{"compound": "monoclinic SnIrTe", "space_group": "P2_1, No. 4", "method": "r²SCAN", "ΔE(VB1–VB2) [eV]": 0.15}
{"compound": "trigonal Cs3NdAs2O6", "space_group": "P-3m1, No. 164", "method": "r²SCAN", "ΔE(VB1–VB2) [eV]": 0.73}
{"compound": "orthorhombic Rb2LiCuH4", "space_group": "Fddd, No. 70", "method": "r²SCAN", "ΔE(VB1–VB2) [eV]": 0.00}
{"compound": "triclinic C13H10BrN3O", "space_group": "P-1, No. 2", "method": "r²SCAN+rVV10", "ΔE(VB1–VB2) [eV]": 0.00}
{"compound": "Cs3KSe4", "space_group": "Immm", "method": "r²SCAN+rVV10", "ΔE(VB1–VB2) [eV]": 0.06}
{"compound": "monoclinic KCa2AcTe4", "space_group": "P2/m, No. 10", "method": "r²SCAN+rVV10", "ΔE(VB1–VB2) [eV]": 0.01}
{"compound": "monoclinic Tl3Pm2TbTe6", "space_group": "C2/m, No. 12", "method": "r²SCAN+rVV10", "ΔE(VB1–VB2) [eV]": 0.90}
{"compound": "K2BeSnSe4", "space_group": "I-4", "method": "r²SCAN+rVV10", "ΔE(VB1–VB2) [eV]": 0.65}
{"compound": "trigonal W3MoTe6Se2", "space_group": "P3m1, No. 156", "method": "r²SCAN+rVV10", "ΔE(VB1–VB2) [eV]": 0.11}
{"compound": "monoclinic Rb2ThI4Br2", "space_group": "C2/m, No. 12", "method": "r²SCAN+rVV10", "ΔE(VB1–VB2) [eV]": 0.12}
{"compound": "triclinic CaAsO3", "space_group": "P-1, No. 2", "method": "r²SCAN", "ΔE(VB1–VB2) [eV]": 0.12}
{"compound": "hexagonal Sm3CuSiS7", "space_group": "P6_3, No. 173", "method": "r²SCAN", "ΔE(VB1–VB2) [eV]": 0.00}
{"compound": "C8H12Ag2N4O6S", "space_group": "C2/c", "method": "r²SCAN+rVV10", "ΔE(VB1–VB2) [eV]": 0.00}
{"compound": "monoclinic LuZrF7", "space_group": "P2_1, No. 4", "method": "r²SCAN", "ΔE(VB1–VB2) [eV]": 0.00}
{"compound": "rhombohedral CaY2SnO6", "space_group": "R3, No. 146", "method": "r²SCAN", "ΔE(VB1–VB2) [eV]": 0.02}
{"compound": "rhombohedral Ho2SiI2", "space_group": "R-3m, No. 166", "method": "r²SCAN+rVV10", "ΔE(VB1–VB2) [eV]": 0.00}
{"compound": "monoclinic K2TeS4", "space_group": "C2/m, No. 12", "method": "r²SCAN+rVV10", "ΔE(VB1–VB2) [eV]": 0.35}
{"compound": "half-Heusler TiRhSb", "space_group": "F-43m", "method": "r²SCAN", "ΔE(VB1–VB2) [eV]": 0.00}
{"compound": "monoclinic Na4Tl3AgO8", "space_group": "C2/m, No. 12", "method": "r²SCAN", "ΔE(VB1–VB2) [eV]": 0.00}
{"compound": "orthorhombic Tl2GaF5", "space_group": "Cmcm, No. 63", "method": "r²SCAN", "ΔE(VB1–VB2) [eV]": 0.00}
{"compound": "Rb4TlBr5", "space_group": "I4/m", "method": "r²SCAN+rVV10", "ΔE(VB1–VB2) [eV]": 0.87}
{"compound": "cubic Cs2Ba2(CO3)3", "space_group": "I2_13, No. 199", "method": "r²SCAN", "ΔE(VB1–VB2) [eV]": 0.00}
{"compound": "monoclinic BeAs2", "space_group": "P2_1/c, No. 14", "method": "r²SCAN", "ΔE(VB1–VB2) [eV]": 0.00}
{"compound": "trigonal RbSrBiBr6", "space_group": "P-31c, No. 163", "method": "r²SCAN+rVV10", "ΔE(VB1–VB2) [eV]": 0.00}